Calculated properties

When LiNbF6 [R-3] is calculated with DFT-HSE06, the calculated band gap is 7.61 eV.
We ran r2SCAN+U on CsCrF3 [I4/mcm] and found that its cell volume per atom is 16.9 A^3/atom.
We ran DFT-r2SCAN on KSi [I-43m] and found that its magnetization M is 0.00 Bohr magnetons per atom.
We ran DFT-r2SCAN on Cr3Si-type V3Ni and found that its formation energy per atom is -0.17 eV atom⁻¹.
When Ba2AmZrO6 [P4/mmm] is calculated with DFT-r2SCAN, the magnetization M is 0.00 Bohr magnetons per atom.
We ran r2SCAN+rVV10 on RbK3Pt2Te4 [Pmmn] and found that its formation energy per atom is -0.94 eV atom⁻¹.
We ran DFT-PBE on Eu2NBr2 [P-3m1] and found that its magnetization M is 2.60 Bohr magnetons per atom.
When Ba2MgF6 [P-3m1] is calculated with DFT-r2SCAN, the density is 5.34 g/cm³, the formation energy ΔEcp relative to the most competing phases is 7 meV/atom and the E_coh per atom is 5.30 eV atom⁻¹.